Relaxed structures from a DFT study of interstitial Cl in InAl3P4 (P-43m)

They can include metastable forms and reference structures, such as a clean host or a free molecule. Learned potentials proposed many of the starting structures, and made any amorphous part.

A periodic cell (Al36ClIn12P48, charge +1), relaxed in r2SCAN:
97
Lattice="5.5794 11.1589 5.5794 5.5794 5.5794 -11.1589 -5.5794 11.1589 -5.5794" pbc="T T T"
Cl 1.32 17.203 -14.364
Al 2.781 11.169 -13.952
Al 0.018 13.946 -13.932
Al 2.793 22.322 -13.943
Al 3.179 16.316 -13.545
P 4.111 23.8 -12.619
P 1.482 15.1 -12.406
In 0.003 16.753 -11.151
Al 2.761 19.508 -11.171
In 5.561 22.331 -11.169
In 5.579 11.195 -11.144
Al 2.838 13.823 -11.009
P 3.953 9.858 -9.754
P -1.472 15.291 -9.714
P 4.152 15.272 -9.671
P 1.459 18.19 -9.696
P 7.004 18.232 -9.722
P 4.089 20.872 -9.738
P 7.022 23.779 -9.699
P 1.388 12.603 -9.634
Al 2.783 5.604 -8.384
Al -0.02 8.39 -8.372
Al 5.38 8.604 -8.418
Al -0.019 13.986 -8.36
Al 2.789 16.73 -8.363
Al 8.297 16.744 -8.427
Al 5.535 19.548 -8.388
Al 2.771 22.317 -8.376
Al 2.697 11.205 -8.304
Al 5.595 13.94 -8.336
P 9.544 18.296 -7.173
P 4.133 7.067 -7.068
P 7.016 9.687 -7.074
P 6.974 20.906 -7.067
P 4.088 23.803 -7.056
P 1.432 9.69 -7.007
P -1.453 12.61 -7.044
P 4.116 12.616 -7.023
P 1.449 15.292 -7.022
P 7.036 15.295 -7.024
P 4.106 18.206 -7.045
P 1.442 20.866 -7.036
Al -2.687 14.078 -5.689
Al 2.792 8.366 -5.582
In 0.021 11.188 -5.562
In 5.589 11.162 -5.576
Al 2.799 13.964 -5.574
Al 8.371 13.965 -5.563
In 0.02 16.77 -5.569
In 5.569 16.76 -5.587
Al 2.787 19.547 -5.583
Al 8.278 19.577 -5.605
In 5.542 22.356 -5.588
P 1.488 7.004 -4.146
P -1.362 9.627 -4.13
P 4.129 9.699 -4.135
P 1.483 12.619 -4.117
P 7.034 12.631 -4.121
P -1.429 15.292 -4.11
P 4.12 15.306 -4.126
P 9.728 15.32 -4.13
P 1.463 18.227 -4.115
P 7.021 18.218 -4.123
P 4.115 20.882 -4.132
Al 2.803 5.59 -2.804
Al 0.077 8.307 -2.789
Al 5.576 8.37 -2.793
Al 2.805 11.149 -2.789
Al 0.034 13.939 -2.797
Al 5.573 13.966 -2.797
Al 2.78 16.75 -2.794
Al -0.002 19.544 -2.787
Al 2.776 22.335 -2.809
P 1.42 4.166 -1.487
P -1.453 7.047 -1.462
P 4.121 7.038 -1.455
P 1.471 9.693 -1.452
P 4.116 12.63 -1.468
P 1.446 15.299 -1.459
P 7.025 15.31 -1.471
P 4.088 18.233 -1.468
P -1.405 12.611 -1.429
P 1.452 20.899 -1.443
Al 2.804 8.369 0.01
In 0.044 11.136 0.036
In 5.568 11.171 -0.011
Al 2.781 13.961 -0.017
Al 8.344 13.969 -0.012
In 5.56 16.769 -0.033
Al 2.763 19.532 0.02
P 0.991 1.992 0.924
P 7.021 12.63 1.449
P 4.108 15.317 1.425
P 1.47 7.043 1.471
P 4.12 9.722 1.459
Al 5.553 13.978 2.74
In 5.349 11.167 5.324

A periodic cell (Al36ClIn12P48, atomic moments summing to 0.5 μB), relaxed in r2SCAN:
97
Lattice="5.5794 11.1589 5.5794 5.5794 5.5794 -11.1589 -5.5794 11.1589 -5.5794" pbc="T T T"
Cl 1.352 17.238 -14.326
Al 2.789 11.165 -13.945
Al 0.033 13.948 -13.92
Al 3.099 16.304 -13.532
P 4.116 23.788 -12.617
P 1.504 15.021 -12.362
In -0.029 11.188 -11.16
In 0.034 16.73 -11.193
Al 2.775 19.499 -11.178
In 5.57 22.331 -11.162
In 5.622 16.707 -11.115
Al 2.852 13.774 -10.977
P 3.946 9.865 -9.719
P -1.452 15.303 -9.731
P 4.16 15.255 -9.657
P 1.465 18.181 -9.703
P 7.012 18.228 -9.719
P 4.093 20.87 -9.735
P 7.033 23.776 -9.697
P 1.379 12.585 -9.603
Al 5.426 8.545 -8.451
Al 2.798 5.599 -8.378
Al -0.012 8.388 -8.373
Al -2.803 11.178 -8.37
Al -0.027 13.992 -8.352
Al 2.799 16.726 -8.362
Al 8.305 16.74 -8.423
Al 0.019 19.534 -8.372
Al 5.544 19.547 -8.388
Al 2.784 22.327 -8.378
Al 2.689 11.198 -8.278
Al 5.605 13.927 -8.328
P 9.558 18.265 -7.166
P 4.139 7.065 -7.062
P 7.025 9.677 -7.074
P 6.984 20.897 -7.058
P 1.409 9.699 -6.987
P -1.464 12.63 -7.033
P 4.118 12.618 -7.008
P 1.459 15.292 -7.019
P 7.044 15.288 -7.016
P 4.112 18.207 -7.038
P 1.458 20.877 -7.036
P 4.098 23.799 -7.046
Al -2.754 14.12 -5.731
Al 2.772 2.809 -5.582
Al -2.803 8.374 -5.557
Al 2.802 8.383 -5.598
In 5.602 11.15 -5.588
Al 2.803 13.965 -5.563
Al 8.392 13.968 -5.556
In 0.009 16.758 -5.567
In 5.579 16.757 -5.581
Al 2.784 19.542 -5.578
Al 8.314 19.575 -5.599
In -0.018 11.191 -5.542
P 1.476 7.05 -4.179
P -1.377 9.622 -4.105
P 4.142 9.7 -4.131
P 1.483 12.614 -4.112
P 7.037 12.628 -4.13
P -1.442 15.279 -4.124
P 4.124 15.311 -4.114
P 9.744 15.318 -4.124
P 1.452 18.22 -4.114
P 7.031 18.214 -4.123
P 4.108 20.88 -4.125
Al 2.828 5.652 -2.877
Al 0.063 8.307 -2.776
Al 2.809 11.144 -2.786
Al 0.009 13.922 -2.798
Al 5.578 13.96 -2.797
Al -2.785 16.73 -2.79
Al 2.775 16.752 -2.786
Al 0.001 19.549 -2.772
P 1.458 4.257 -1.596
P 4.142 7.048 -1.466
P 4.118 12.629 -1.464
P 1.433 15.291 -1.469
P 7.03 15.303 -1.471
P 4.1 18.226 -1.467
P -1.437 7.018 -1.444
P 1.476 9.687 -1.446
P -1.401 12.582 -1.416
P 1.452 20.899 -1.429
In 0.011 5.561 0.006
Al 2.81 8.357 0.007
In 5.573 11.172 -0.004
Al 2.776 13.966 -0.019
In 5.566 16.762 -0.029
P 0.8 2.275 0.678
P 4.107 15.314 1.422
P 1.468 7.027 1.462
P 4.123 9.713 1.456
P 7.021 12.632 1.457
Al 5.558 13.99 2.761
In 5.431 11.22 5.411

A periodic cell (Al36ClIn12P48, charge +3), relaxed in r2SCAN:
97
Lattice="5.5794 11.1589 5.5794 5.5794 5.5794 -11.1589 -5.5794 11.1589 -5.5794" pbc="T T T"
Al 0.009 13.919 -13.93
Al 2.802 16.717 -13.899
P 4.107 12.595 -12.601
P 1.452 15.26 -12.598
P 4.116 18.176 -12.593
P 4.125 23.761 -12.574
Al 2.803 13.941 -11.153
In 0.043 16.778 -11.178
In 5.572 22.269 -11.152
Al 2.804 8.34 -11.143
In 5.555 11.2 -11.111
In 5.585 16.727 -11.141
Al 2.792 19.521 -11.142
P 4.136 9.682 -9.701
P 1.455 12.576 -9.683
P 7.051 12.617 -9.684
P -1.456 15.311 -9.721
P 4.129 15.264 -9.696
P 1.468 18.196 -9.681
P 7.04 18.178 -9.682
P 4.126 20.837 -9.687
P 6.994 23.682 -9.628
Al 0.272 14.243 -8.574
Al 2.833 11.138 -8.35
Al -2.816 12.138 -8.382
Al 5.59 13.942 -8.362
Al 8.359 16.714 -8.362
Al 2.847 16.765 -8.379
Al 5.589 19.518 -8.359
Al 2.791 22.293 -8.375
Al 5.579 8.361 -8.349
Al 8.353 11.186 -8.304
Al 8.324 22.283 -8.297
P -2.158 10.104 -7.741
P 1.5 9.622 -7.087
P 4.133 7.015 -7.046
P 7.037 9.685 -7.024
P 4.139 12.598 -7.037
P 1.528 15.349 -6.994
P 7.047 15.256 -7.029
P 4.16 18.18 -7.03
P 1.467 20.845 -7.024
P 7.003 20.83 -6.962
P 4.101 23.761 -7.025
Cl -1.334 13.171 -6.904
Al 2.814 2.895 -5.69
In 0.016 5.544 -5.56
Al 2.829 8.328 -5.563
In 5.592 11.149 -5.569
Al 2.815 13.911 -5.588
Al 8.375 13.939 -5.565
In 5.583 16.69 -5.583
In -0.021 16.758 -5.594
Al 2.729 19.417 -5.622
In 5.525 22.315 -5.543
In 0.157 10.842 -5.416
Al -3.001 14.245 -5.299
P 1.418 12.606 -4.155
P 9.775 15.252 -4.154
P 7.107 18.102 -4.16
P 1.455 7.023 -4.119
P -1.515 9.622 -4.075
P 4.125 9.7 -4.124
P -4.109 12.577 -4.117
P 7.051 12.599 -4.114
P 4.125 15.241 -4.129
P 1.463 18.125 -4.112
P 4.17 20.61 -4.134
P -1.421 15.351 -4.044
Al -0.118 2.896 -2.762
Al 2.801 5.611 -2.772
Al 5.58 8.372 -2.792
Al 2.786 11.147 -2.789
Al -0.015 13.911 -2.758
Al 5.586 13.921 -2.801
Al 2.795 16.662 -2.78
Al 8.438 16.703 -2.831
Al 5.672 19.338 -2.788
Al -0.045 19.418 -2.846
Al 0.011 8.329 -2.745
P 4.12 7.056 -1.453
P 1.452 9.701 -1.451
P 4.119 12.611 -1.456
P 1.446 15.24 -1.45
P 7.032 15.322 -1.522
P 4.127 18.118 -1.451
P 1.432 4.151 -1.45
P 1.447 20.613 -1.409
In 0.035 22.316 -0.051
Al 2.781 8.372 0.007
In 5.548 11.095 -0.026
Al 2.774 13.92 0.011
Al 2.787 19.337 0.095
P 6.863 12.885 1.289
P 4.129 9.686 1.472
P 4.053 15.323 1.455
P 4.129 12.603 4.106

A periodic cell (Al36ClIn12P48, charge +2, atomic moments summing to 0.4 μB), relaxed in r2SCAN:
97
Lattice="5.5794 11.1589 5.5794 5.5794 5.5794 -11.1589 -5.5794 11.1589 -5.5794" pbc="T T T"
Cl 1.277 17.837 -14.711
Al 0.02 13.947 -13.968
Al 2.94 16.504 -13.682
P 4.121 18.189 -12.571
P 1.45 15.175 -12.506
P 4.172 23.887 -12.519
In 0.011 16.769 -11.175
Al 2.831 13.857 -11.101
In 5.594 16.708 -11.124
Al 2.778 19.523 -11.115
P -1.456 15.295 -9.771
P 4.087 9.717 -9.725
P 1.438 12.577 -9.691
P 7.062 12.615 -9.674
P 4.127 15.254 -9.689
P 1.45 18.183 -9.69
P 4.129 20.872 -9.715
Al 2.803 5.63 -8.392
Al 0.024 14.015 -8.449
Al 2.792 16.721 -8.372
Al 8.338 16.723 -8.392
Al 5.577 19.524 -8.392
Al 2.785 22.317 -8.388
Al 2.756 11.161 -8.341
Al 5.583 13.943 -8.347
Al 5.439 8.577 -8.195
Al 8.418 11.306 -8.223
P -1.47 12.582 -7.258
P 4.123 18.187 -7.072
P 1.448 20.858 -7.066
P 7.032 20.863 -7.061
P 4.121 23.789 -7.081
P 4.084 7.08 -6.999
P 1.386 9.746 -7.024
P 7.062 9.757 -6.988
P 4.109 12.614 -7.034
P 1.44 15.279 -7.04
P 7.034 15.287 -7.019
P -3.391 13.338 -6.507
Al 2.734 8.415 -5.565
In -0.069 11.237 -5.567
Al 2.773 13.947 -5.58
In -0.016 16.749 -5.616
In 5.563 16.752 -5.59
Al 2.769 19.492 -5.636
Al 8.324 19.534 -5.589
In 5.577 22.329 -5.63
In 5.556 11.21 -5.527
Al 8.384 14.022 -5.525
Al -3.32 14.496 -4.549
P 1.445 18.182 -4.151
P 4.14 20.81 -4.232
P 1.431 7.041 -4.144
P -1.459 9.703 -4.129
P 4.103 9.712 -4.126
P 1.425 12.633 -4.117
P 7.051 12.653 -4.113
P 4.111 15.287 -4.148
P 9.775 15.37 -4.121
P 7.024 18.208 -4.131
P -1.35 15.447 -3.894
Al 2.787 22.253 -2.971
Al 2.848 5.628 -2.887
Al 0.014 8.358 -2.779
Al 5.57 8.377 -2.805
Al 2.771 11.161 -2.796
Al 5.566 13.97 -2.805
Al 2.783 16.737 -2.815
Al 0.01 19.523 -2.824
Al 5.563 19.542 -2.814
Al 0.033 13.935 -2.715
P 1.424 4.12 -1.706
P 4.107 7.045 -1.471
P 1.452 9.701 -1.455
P 4.101 12.63 -1.492
P 7.047 15.314 -1.508
P 4.108 18.212 -1.491
P 1.53 20.832 -1.522
P -1.407 6.986 -1.448
P 1.467 15.301 -1.448
In 5.545 11.147 -0.064
Al 8.359 13.96 -0.065
In 5.578 16.755 -0.056
In 0.072 5.532 0.032
Al 2.787 8.373 0.003
Al 2.776 13.947 -0.031
In 0.016 16.749 0.01
Al 2.794 19.503 -0.002
P 4.126 9.708 1.446
P 1.459 12.619 1.44
P 7.018 12.611 1.362
P 4.081 15.32 1.37
P 1.477 18.198 1.464
Al 5.501 13.941 2.621
Al 2.801 16.728 2.784
P 4.075 12.68 4.059
In 5.492 11.072 5.293

A periodic cell (Al36ClIn12P48, charge -1), relaxed in r2SCAN:
97
Lattice="5.5794 11.1589 5.5794 5.5794 5.5794 -11.1589 -5.5794 11.1589 -5.5794" pbc="T T T"
Al 0.082 13.918 -13.918
Al 2.796 16.726 -13.94
P 4.12 12.61 -12.607
P 1.48 15.283 -12.577
P 4.106 23.797 -12.623
In 0.004 11.159 -11.152
In -0.02 16.748 -11.176
Al 2.789 19.524 -11.163
In 5.561 22.35 -11.161
Al 2.792 8.402 -11.148
Al -2.762 13.919 -11.074
Al 2.798 13.943 -11.139
In 5.58 16.748 -11.145
P 4.149 9.714 -9.697
P 1.469 12.604 -9.686
P -1.421 15.283 -9.675
P 4.119 15.285 -9.705
P 1.44 18.198 -9.716
P 4.146 20.848 -9.723
Al 0.006 8.401 -8.363
Al 5.585 8.357 -8.367
Al 0.016 13.943 -8.357
Al 5.586 13.949 -8.395
Al 2.764 16.735 -8.39
Al 5.594 19.54 -8.389
Al 2.806 11.152 -8.349
Al 2.816 22.237 -8.341
P 4.104 7.039 -7.052
P 7.046 9.689 -7.055
P 7.018 15.304 -7.143
P 4.042 18.273 -7.112
P 1.459 9.713 -7.006
P -1.452 12.611 -7.035
P 4.131 12.622 -7.027
P 1.452 15.283 -7.036
P 9.696 18.184 -7.018
P 1.434 20.849 -7.011
P 7.034 20.867 -7.034
P 4.124 23.772 -7.031
In 5.487 16.835 -5.67
Al -2.773 8.346 -5.574
Al 2.788 8.356 -5.571
In 5.568 11.104 -5.589
In -5.514 11.17 -5.59
In -0.005 11.16 -5.56
Al -2.771 13.95 -5.572
Al 2.762 13.947 -5.571
In 0.011 16.748 -5.576
Al 2.766 19.542 -5.561
In -0.014 5.59 -5.513
Al 8.361 13.962 -5.519
P 1.463 7.046 -4.089
P -1.452 9.691 -4.114
P 4.101 9.689 -4.113
P 7.057 12.423 -4.099
P -4.092 12.627 -4.112
P 1.446 12.606 -4.107
P -1.439 15.285 -4.125
P 4.014 15.305 -4.141
Cl 7.013 15.307 -4.146
P 9.903 15.263 -4.101
P 1.453 18.203 -4.112
P 7.02 18.304 -4.134
P 4.122 20.868 -4.123
Al 0.002 2.766 -2.77
Al 2.795 5.567 -2.78
Al 0.003 8.37 -2.767
Al 5.572 8.366 -2.788
Al 2.789 11.159 -2.775
Al 0.006 13.953 -2.777
Al 5.634 13.96 -2.797
Al -2.776 16.738 -2.79
Al 2.756 16.732 -2.782
Al 8.359 16.674 -2.796
Al -0.003 19.53 -2.789
Al 2.795 22.294 -2.775
P 4.12 7.033 -1.452
P -1.455 12.612 -1.458
P 4.114 12.638 -1.469
P 4.135 18.184 -1.461
P 1.481 20.835 -1.457
P 1.462 4.112 -1.449
P 1.452 9.707 -1.438
P 1.439 15.29 -1.428
P 7.053 15.26 -1.255
In 0.017 5.58 -0.001
Al 2.799 8.374 0.009
In 5.574 11.19 -0.015
Al 2.787 13.95 0
P 1.47 7.027 1.449
P 4.148 9.71 1.442
P 1.465 12.623 1.456
P 7.04 12.582 1.497
P 4.12 15.256 1.483
P 1.495 18.161 1.464
Al 2.796 11.153 2.759
Al 2.802 16.714 2.798

A periodic cell (Al36ClIn12P48, charge +1), relaxed in r2SCAN with forces of up to 0.10 eV/Å left:
97
Lattice="5.5794 11.1589 5.5794 5.5794 5.5794 -11.1589 -5.5794 11.1589 -5.5794" pbc="T T T"
P 1.461 18.223 -15.266
P 1.445 15.288 -12.638
P 4.084 23.743 -12.605
In 5.572 11.17 -11.157
Al 2.771 13.951 -11.205
In 0.01 16.738 -11.19
Al 2.792 19.544 -11.181
In 5.561 5.62 -11.123
Al 2.804 8.379 -11.145
In 5.572 22.321 -11.147
P 1.439 12.561 -9.792
P -1.521 15.291 -9.78
P 4.119 9.732 -9.689
P 4.126 15.261 -9.743
P 1.45 18.208 -9.729
P 4.12 20.848 -9.698
P 7.032 23.769 -9.688
Al -0.422 13.531 -8.77
Al 2.915 16.845 -8.489
Al 2.798 5.574 -8.357
Al 0.004 8.373 -8.356
Al 5.572 8.386 -8.363
Al 2.762 11.169 -8.354
Al 5.586 13.953 -8.37
Al 8.364 16.729 -8.362
Al 5.603 19.527 -8.387
Al 2.782 22.296 -8.37
Al 5.566 25.107 -8.38
P -1.659 12.415 -7.079
P 7.064 20.832 -7.064
P 4.108 23.77 -7.052
P 4.12 7.046 -7.036
P 1.455 9.71 -7.023
P 7.021 9.716 -7.035
P 4.09 12.668 -7.034
P 7.027 15.281 -7.027
P 4.156 18.22 -7.009
P 9.69 18.2 -7.036
P 1.442 20.849 -7.032
Cl 0.545 14.273 -6.91
P 1.98 15.814 -6.583
In 5.565 22.25 -5.669
In 0.011 5.589 -5.553
Al 2.794 8.371 -5.57
In -0.004 11.164 -5.582
In 5.569 11.185 -5.59
Al -2.81 13.935 -5.615
Al 8.353 13.938 -5.57
Al 2.784 19.542 -5.571
Al -2.792 8.377 -5.543
In 5.631 16.758 -5.55
Al 3.019 14 -5.376
In -0.014 16.983 -5.391
P -1.43 15.282 -4.171
P 1.476 7.04 -4.101
P -1.447 9.719 -4.109
P 4.13 9.714 -4.134
P 1.482 12.641 -4.13
P 7.034 12.607 -4.105
P 9.689 15.283 -4.126
P 7.064 18.219 -4.096
P 4.128 20.849 -4.136
P 4.271 15.348 -3.962
P 1.513 18.316 -3.971
Al 2.774 5.557 -2.772
Al 0.004 8.372 -2.787
Al 5.578 8.377 -2.799
Al -2.789 11.17 -2.794
Al 2.791 11.159 -2.797
Al 0.017 13.963 -2.794
Al -2.798 16.712 -2.805
Al 2.637 22.163 -2.831
Al 5.641 13.927 -2.708
Al 2.814 16.758 -2.71
Al -0.058 19.547 -2.71
P 1.436 4.118 -1.458
P -1.457 7.036 -1.471
P 4.128 7.032 -1.469
P 1.464 9.704 -1.466
P -1.456 12.632 -1.477
P 4.112 12.611 -1.456
P 1.453 15.289 -1.44
P 7.047 15.299 -1.43
P 4.14 18.227 -1.412
P 1.376 20.826 -1.376
Al 2.78 8.37 -0.002
In 5.547 11.142 -0.008
In 0.005 11.165 -0.033
Al 2.786 13.942 0.004
Al 8.32 13.923 -0.036
P 7.01 12.589 1.445
P 4.126 15.277 1.448
P 1.459 7.032 1.454
P 4.114 9.691 1.463
P 1.456 12.596 1.452
Al 5.567 13.936 2.783
Al 2.799 16.733 2.779

A periodic cell (Al18ClIn6P24, atomic moments summing to 0.5 μB), relaxed in r2SCAN with forces of up to 0.15 eV/Å left:
49
Lattice="-5.5794 -5.5794 5.5794 -5.5794 5.5794 5.5794 -5.5794 0 -11.1589" pbc="T T T"
P -6.241 -0.834 -8.898
Al -8.308 0.114 -8.228
P -7.043 1.599 -6.891
Al -8.391 -2.747 -5.655
In -11.064 -5.486 -5.552
In -5.568 0.018 -5.578
Al -8.411 2.849 -5.475
P -7.112 -1.419 -4.228
P -9.627 -4.015 -4.115
P -9.738 1.423 -4.113
Al -11.171 -2.785 -2.778
Al -2.851 -0.063 -2.79
Al -8.386 -0.019 -2.792
Al -5.618 2.754 -2.771
Al -11.053 2.695 -2.625
P -4.381 -1.546 -1.717
P -7.097 -4.154 -1.456
P -9.715 -1.464 -1.458
P -12.674 1.409 -1.482
P -7.05 1.411 -1.434
P -9.621 4.078 -1.32
Al -8.404 -2.812 -0.007
In -11.227 -0.067 -0.026
In -5.566 -0.07 -0.018
Al -8.35 2.698 0.087
Cl -2.61 -1.405 0.68
P -7.055 -1.506 1.426
P -9.771 1.364 1.436
P -9.714 -4.126 1.478
P -12.653 -1.437 1.529
P -4.141 1.429 1.484
P -7.07 4.051 1.518
Al -11.357 2.703 2.607
Al -8.421 -0.098 2.745
Al -5.628 -2.845 2.76
Al -14.02 -0.006 2.822
Al -5.601 2.752 2.823
P -4.149 -1.461 4.049
P -7.072 -4.188 4.143
P -9.736 -1.511 4.135
P -7.085 1.35 4.069
P -4.168 4.099 4.166
Al -8.838 2.426 5.183
In -11.29 -0.125 5.548
Al -8.4 -2.833 5.592
In -5.602 -0.045 5.571
P -7.055 -1.492 7.022
P -9.83 1.304 7.006
Al -8.415 -0.067 8.344

A periodic cell (Al18ClIn6P24, atomic moments summing to 0.5 μB), relaxed in r2SCAN with forces of up to 0.26 eV/Å left:
49
Lattice="-5.5794 -5.5794 5.5794 -5.5794 5.5794 5.5794 -5.5794 0 -11.1589" pbc="T T T"
P -7.033 1.329 -7.149
P -9.702 -1.477 -7.021
Al -8.461 2.626 -5.743
Al -8.351 -2.781 -5.565
In -11.12 5.544 -5.551
In -5.583 0.025 -5.541
P -9.704 -4.102 -4.106
P -12.619 -1.459 -4.11
P -7.009 -1.458 -4.137
P -9.716 1.442 -4.131
Al -5.499 2.697 -2.854
Al -11.168 -2.767 -2.766
Al -5.593 -2.766 -2.757
Al -2.691 -0.076 -2.764
Al -8.314 0.012 -2.841
Al -11.173 2.783 -2.801
P -9.603 -1.443 -1.532
P -12.628 1.453 -1.453
P -7.034 1.479 -1.49
P -4.101 -1.465 -1.447
P -9.759 4.111 -1.419
P -7.043 -3.867 -1.211
In -11.087 0.003 -0.126
In -5.589 0.004 -0.034
Al -8.382 2.776 0.007
Al -8.401 -2.626 0.167
P -12.023 -2.22 0.622
P -4.11 1.412 1.444
P -7 4.073 1.434
P -9.57 -4.228 1.493
P -9.743 1.436 1.471
P -7.004 -1.36 1.555
Cl -12.348 -0.699 2.735
Al -2.802 -0.1 2.719
Al -5.577 -2.804 2.811
Al -5.567 2.748 2.765
Al -8.38 0.027 2.85
Al -14.193 0.358 3.218
P -9.66 -1.498 4.149
P -7.027 1.465 4.141
P -4.136 4.107 4.089
P -6.992 -4.16 4.154
Al -8.339 -2.824 5.596
In -11.154 0.002 5.574
In -5.593 -0.022 5.58
Al -8.377 2.761 5.579
P -9.701 1.447 7.05
P -7.023 4.073 6.997
Al -8.372 -0.005 8.368

A periodic cell (Al18ClIn6P24, charge +3), relaxed in r2SCAN with forces of up to 0.19 eV/Å left:
49
Lattice="-5.5794 -5.5794 5.5794 -5.5794 5.5794 5.5794 -5.5794 0 -11.1589" pbc="T T T"
P -7.645 0.777 -9.089
Al -8.564 -0.928 -8.035
P -10.046 -1.769 -6.658
Cl -6.697 1.952 -6.473
Al -8.379 -2.881 -5.387
In -11.218 0.121 -5.444
In -5.363 -0.132 -5.265
Al -8.423 3.057 -5.291
P -7.108 -1.398 -4.057
P -9.728 -4.183 -3.953
P -12.648 -1.418 -4.046
P -9.707 1.539 -4.042
Al -5.619 -2.781 -2.756
Al -11.083 -2.639 -2.792
Al -2.746 -0.029 -2.755
Al -13.93 0.082 -2.743
Al -8.358 0.1 -2.688
Al -11.157 2.863 -2.678
P -4.147 -1.441 -1.492
P -15.183 -1.466 -1.433
P -9.684 -1.364 -1.4
P -12.627 1.526 -1.38
P -6.993 1.52 -1.391
P -9.684 4.16 -1.375
P -7.023 -4.051 -1.344
In -16.594 0.084 -0.086
In -5.584 -0.044 -0.026
Al -8.364 -2.716 0.053
In -11.133 0.071 0.061
Al -8.325 2.811 0.08
P -1.485 -1.43 1.345
P -4.057 1.493 1.34
P -7.03 -1.395 1.501
P -9.7 1.525 1.499
P -6.949 4.126 1.502
P -9.629 -4.055 1.566
P -12.561 -1.306 1.62
Al -5.699 -2.87 2.769
Al -8.358 0.073 2.799
Al -5.503 2.783 2.843
Al -11.118 -2.732 2.873
Al -13.908 0.064 2.97
P -9.674 -1.351 4.129
P -6.994 1.484 4.144
P -7.066 -4.16 4.164
Al -8.347 -2.675 5.514
Al -8.45 2.774 5.49
In -11.135 0.035 5.62
P -9.687 1.505 7.072

A periodic cell (Al18ClIn6P24, charge +3), relaxed in HSE06:
49
Lattice="-5.5794 -5.5794 5.5794 -5.5794 5.5794 5.5794 -5.5794 0 -11.1589" pbc="T T T"
P -7.723 -0.991 -7.747
P -9.707 -1.654 -7.016
Cl -6.921 2.103 -6.926
Al -8.376 -2.901 -5.495
In -5.427 -0.27 -5.435
Al -8.558 3.166 -5.319
P -9.587 1.419 -4.176
P -12.575 3.918 -4.15
P -7.09 -1.485 -4.08
P -9.768 -4.153 -4.031
Al -10.892 -2.411 -2.978
Al -5.56 -2.756 -2.761
Al -13.936 0.07 -2.787
Al -2.865 0.098 -2.82
Al -11.068 2.674 -2.804
Al -8.243 0.089 -2.746
P -4.103 -1.403 -1.461
P -9.657 4.095 -1.522
P -7.016 -4.044 -1.422
P -9.612 -1.302 -1.414
P -12.602 1.47 -1.449
P -6.954 1.521 -1.407
Al -8.345 -2.736 0.003
In -5.557 -0.014 0.013
In -11.125 0.091 0.024
In -0.123 0.092 0.046
Al -8.34 2.823 0.008
P -4.292 1.832 1.289
P -9.78 -4.048 1.383
P -7.113 4.257 1.432
P -7.028 -1.412 1.471
P -12.572 -1.301 1.53
P -9.686 1.541 1.454
Al -5.625 -2.846 2.71
Al -8.356 0.083 2.739
Al -11.157 -2.734 2.795
Al -2.816 1.04 2.766
Al -5.709 2.998 2.807
Al -13.919 0.089 2.885
P -9.712 -1.332 4.038
P -7.097 -4.07 4.114
P -7.014 1.51 4.079
Al -8.349 -2.589 5.449
In -5.504 0.086 5.463
Al -8.438 2.739 5.522
In -11.172 0.024 5.553
P -6.998 -1.339 6.969
P -9.71 1.444 7.014
P -9.762 -1.336 9.733

A periodic cell (Al18ClIn6P24, charge +2, net moment 1 μB), relaxed in HSE06:
49
Lattice="-5.5794 -5.5794 5.5794 -5.5794 5.5794 5.5794 -5.5794 0 -11.1589" pbc="T T T"
P -7.066 1.428 -6.979
P -8.974 -3.421 -6.483
In -11.076 -0.102 -5.593
In -5.609 -0.02 -5.538
Al -8.393 2.744 -5.524
Al -8.89 -2.271 -4.516
P -12.517 4.161 -4.181
P -9.691 1.386 -4.099
P -6.927 -1.321 -3.819
Cl -9.913 -4.519 -3.548
Al -11.11 2.811 -2.851
Al -2.818 -0.021 -2.782
Al -5.592 2.782 -2.758
Al -11.314 -2.633 -2.605
Al -8.338 0.124 -2.605
P -12.62 1.416 -1.639
P -15.181 -1.529 -1.511
P -7.082 -4.139 -1.38
P -4.07 -1.481 -1.395
P -9.752 -1.388 -1.385
P -7.011 1.539 -1.32
P -9.757 3.996 -1.302
Al -8.455 -2.803 0.043
In -5.57 -0.037 0.003
In -11.252 0.077 0.084
Al -8.369 2.76 0.162
P -7.114 -1.436 1.399
P -4.131 1.433 1.444
P -9.748 -4.148 1.49
P -12.652 -1.47 1.482
P -9.741 1.432 1.548
P -7.015 4.122 1.529
Al -5.656 -2.801 2.625
Al -2.7 0.042 2.685
Al -8.374 -0.027 2.829
Al -5.566 2.735 2.802
Al -11.123 2.748 2.938
Al -13.836 -0.251 3.097
P -4.112 -1.487 3.852
P -7.065 -4.078 4.052
P -9.721 -1.469 4.131
P -6.974 1.381 4.146
In -5.632 5.484 5.263
Al -8.422 -2.842 5.543
In -11.161 -0.041 5.605
Al -8.296 2.752 5.585
P -7.026 -1.547 6.94
P -9.686 1.443 6.992
Al -8.357 -0.073 8.231

A periodic cell (Al18ClIn6P24, charge +1), relaxed in HSE06 with forces of up to 0.11 eV/Å left:
49
Lattice="-5.5794 -5.5794 5.5794 -5.5794 5.5794 5.5794 -5.5794 0 -11.1589" pbc="T T T"
P -6.99 -1.409 -9.697
P -7.028 1.492 -7.078
Al -8.257 -2.65 -5.696
In -5.573 0.004 -5.621
Al -8.365 2.79 -5.581
P -10.171 -3.583 -4.667
P -7.005 -1.438 -4.118
P -9.678 1.457 -4.138
Cl -9.817 -5.095 -3.208
Al -2.828 -0.024 -2.859
Al -11.352 -2.547 -2.839
Al -8.353 0.013 -2.797
Al -5.515 2.723 -2.8
Al -11.094 2.794 -2.796
P -9.707 -1.462 -1.511
P -4.105 -1.461 -1.466
P -7.006 1.442 -1.459
P -12.571 1.473 -1.464
P -6.963 -4.116 -1.417
P -15.26 -1.412 -1.443
P -9.647 3.946 -1.271
In -0.212 0.002 -0.256
Al -8.385 -2.796 -0.028
In -11.11 0.011 -0.01
In -5.554 -0.008 -0.017
Al -8.289 2.664 0.125
P -9.693 -4.152 1.398
P -12.505 -1.535 1.423
P -7.064 -1.425 1.406
P -4.132 1.478 1.439
P -9.685 1.393 1.516
P -6.99 4.122 1.469
Al -5.626 -2.727 2.747
Al -8.35 -0.025 2.827
Al -2.792 0.05 2.751
Al -11.12 2.78 2.777
Al -5.551 2.804 2.806
Al -13.526 -0.411 3.18
P -7.18 -4.04 3.98
P -9.727 -1.452 4.12
P -4.148 -1.396 4.081
P -7.035 1.487 4.115
Al -8.418 -2.76 5.566
In -11.091 0.017 5.638
In -5.585 0.053 5.565
Al -8.337 2.826 5.586
P -7.187 -1.285 6.978
P -9.714 1.553 7.046
Al -8.432 0.114 8.386
